Calculations on the (110) surface of Sr2CaIn2As4 (C2/m) (8.1 Å film) with DFT-HSE06 yield an electron affinity of 3.86 eV.
Calculations on CoNiAu2Sn8 (I4/mmm) with vdW-DF3-opt1 (remark: doubtful) yield an energy of mixing from NiAuSn4 and CoAuSn4 in the P4/mmm structure of -1.113 meV/atom.
Calculations on rhombohedral Yb2Pd3Ir (R-3m) with optB88-vdW yield a density of states within about 0.4 eV of the Fermi level of 0.509 states/eV per atom.
With rVV10, we obtain for a 2D sheet of 1T-niobium ditelluride (P-3m1) (N = 4 layers) a cleavage energy of 0.50 J/m2.
With DFT (LDA), we obtain for substitutional copper on the platinum site (Cu_Pt) (site 1 of 4) in trigonal RuRh4Pt7 (P-3m1) (with 3.57% copper) a density of states within about 0.4 eV of the Fermi level of 1.499 states/eV per atom.
With LAK, we obtain for the (11-20) surface of Cd2STe (R3m) (8.7 Å film) an ionization potential of 5.79 eV.
Calculations on monoclinic ZnBi2O4(010) surface (C2/m) (film thickness 5.1 Å) with DFT-HSE06 yield a theoretical smallest direct gap of 2.952 eV.
Calculations on the (101) surface of NbAu4 (I4/mmm) (11.4 Å film) with SOGGA yield a density of states within about 0.2 eV of the Fermi level of 0.600 states/eV per atom.
Calculations on the (010) surface of Y6BSe3S2 (C2/m) (11.7 Å film) with DFT-r2SCAN yield a surface energy of 0.97 J/m2.
Calculations on a (11-20) thin film of LaFe2Si (about 8 Å thick, orientation given in the ordered crystal's axes, with osmium in place of the outermost iron) with DFT-PBEsol yield a work function of 3.73 eV.
Calculations on orthorhombic ordered YCu2Al1.5Ga0.5 (Amm2) with DFT-r2SCAN (remark: doubtful: the cell and its end members may not have kept one structure) yield an energy of mixing from YCu2Ga2 and YCu2Al2 in the I4/mmm structure of -7.847 meV/atom.
Calculations on substitutional selenium on the tellurium site (Se_Te) in rhombohedral Pb7S6Te (R-3m) (1 in every 4 substituted) with SevenNet-l3i5 (machine-learned potential) yield a substitution energy of -0.31 eV.
Calculations on rhombohedral BaPdGe2 (R-3m) with DFT-r2SCAN yield a lattice constant a of 4.307 Å and a lattice constant c of 17.85 Å.
With HSE06+D3(BJ), we obtain for a neutral selenium antisite on the sulfur site (Se_S) (next to 1 Mo and 2 Ta) in orthorhombic TaMoS2Se2 (Pmc21) (cell size N_atoms = 24) a density of states within about 0.4 eV of the Fermi level of 0.281 states/eV per atom.
Calculations on hexagonal Hf2Fe3Sn(10-10) surface (P63/mmc) (film thickness 8.8 Å) with DFT-PBEsol yield a theoretical band gap of 0.00 eV.
Calculations on a (010) film of Ru2PtGa3 (about 13 Å thick ({110} on the underlying cubic axes), with Cu for the outermost Ru) with DFT-r2SCAN (remark: doubtful) yield a density of states within about 0.2 eV of the Fermi level of 0.425 states/eV per atom.
Calculations on orthorhombic ordered MgSe0.25Te0.75 (Amm2) with DFT (LDA) yield a formation energy of -0.92 eV/atom.
With DFT-r2SCAN, we obtain for monoclinic Ra2Bi3SbO12 (C2) (remark: doubtful) a hole mass (harmonic mean over directions) of 4.329 m_e.
Calculations on orthorhombic NbCo (Pmma) with mBEEF yield a density of states within about 0.4 eV of the Fermi level of 1.008 states/eV per atom.
Calculations on tetragonal Ti6MoCu (I4/mmm) with DFT-PBEsol (remark: without LO-TO splitting) yield a highest zone-center phonon of 254 cm-1.
With DFT-HSE06, we obtain for a neutral chromium interstitial (Cr_i) in breathing pyrochlore CuGaCr4S8 (cell size N_atoms = 28) (remark: not the ground state; doubtful: the moment doesn't fit the electron count, so bands are partly filled on this k-mesh) a theoretical gap between filled and empty levels of 0.000 eV, a net spin moment of the cell of 29.5 μB and a largest spin moment on one atom of 3.904 μB.
Calculations on tetragonal Ti2GeO6(001) surface (P42/mnm) (film thickness 17.6 Å) with SevenNet-0+D3(BJ) (machine-learned potential) yield a surface energy of 1.89 J/m2.
Calculations on tetragonal KVH2Cl2 (P4/mmm) with DFT-r2SCAN yield a density of states within about 0.4 eV of the Fermi level of 0.436 states/eV per atom, a spin polarisation near the Fermi level of 100 % and a largest spin moment on one atom of 1.801 μB.
Calculations on hexagonal Sr6PtBi2(10-10) surface (P-62m) (film thickness 15.2 Å) with DFT-HSE06 (remark: doubtful: it includes the strain energy of another functional's geometry) yield a surface energy of 0.40 J/m2.